First-principles data

DFT-PBEsol run on CuGeO2, two-dimensional (2D) nanosheet, on the lattice of CuSnO2 (remark: doubtful) finished: work function Φ = 5.2 eV
DFT-PBE run on ordered W0.5Mo0.5Te2, two-dimensional (2D) nanosheet finished: work function Φ = 4.5 eV
DFT-PBE run on HfMoS4, two-dimensional (2D) nanosheet finished: work function Φ = 6.2 eV
DFT-r2SCAN run on WZrTiS6, sheet finished: work function Φ = 5.6 eV
DFT-PBEsol run on MoReSe4, two-dimensional (2D) nanosheet, on the lattice of MoReS4 finished: work function Φ = 4.3 eV
DFT-PBEsol run on Hf2SSe2Te, two-dimensional (2D) nanosheet, +0.8% biaxial strain in its plane finished: work function Φ = 5.0 eV
DFT-r2SCAN run on Se2Ta, two-dimensional (2D) nanosheet, +2% uniaxial strain in its plane, at right angles to a shortest lattice vector finished: work function Φ = 5.5 eV
DFT-PBEsol run on Ca2CuO2Br2, sheet, +1.6% biaxial strain in its plane finished: work function Φ = 5.6 eV
DFT-PBEsol run on TaMoS4, sheet finished: work function Φ = 6.0 eV
DFT-r2SCAN run on Br2LaZr, two-dimensional (2D) nanosheet (remark: doubtful) finished: work function Φ = 4.3 eV
DFT-PBEsol run on ordered TiSe0.25S1.75, two-dimensional (2D) nanosheet finished: work function Φ = 5.7 eV
DFT-PBEsol run on TaMo2S4TeSe, sheet (remark: doubtful) finished: work function Φ = 5.1 eV
WC run on NbSSe, sheet (remark: doubtful) finished: work function Φ = 5.7 eV
rev-vdW-DF2 run on MoSnS4, sheet finished: work function Φ = 5.9 eV
DFT-PBE run on CoMnSeTe, two-dimensional (2D) nanosheet (remark: doubtful) finished: work function Φ = 4.1 eV
RPBE run on HfSe2SnTe2, two-dimensional (2D) nanosheet, -3% biaxial strain in its plane (remark: doubtful) finished: work function Φ = 5.0 eV
DFT-PBE run on WTiSe3Te, sheet, +0.75% biaxial strain in its plane (remark: doubtful) finished: work function Φ = 5.5 eV
DFT-PBE run on S2Se2SnZr, two-dimensional (2D) nanosheet (remark: doubtful) finished: work function Φ = 6.0 eV
DFT-r2SCAN run on WReSe4, sheet, +2.4% biaxial strain in its plane finished: work function Φ = 5.0 eV
DFT-PBEsol run on BiGeInTe4, two-dimensional (2D) nanosheet, +2.4% uniaxial strain along a shortest lattice vector (remark: doubtful) finished: work function Φ = 5.3 eV
DFT-PBE run on WMoO6, sheet, -2.4% biaxial strain in its plane (remark: doubtful) finished: work function Φ = 7.9 eV
DFT (LDA) run on ordered NbS1.5Se0.5, two-dimensional (2D) nanosheet (remark: doubtful) finished: work function Φ = 6.2 eV
DFT-HSE06 run on GeS2Sc2Te2, two-dimensional (2D) nanosheet, +2% biaxial strain in its plane (remark: doubtful) finished: work function Φ = 5.0 eV
DFT-r2SCAN run on NbWS4, sheet, on the lattice of NbWSe4 finished: work function Φ = 6.1 eV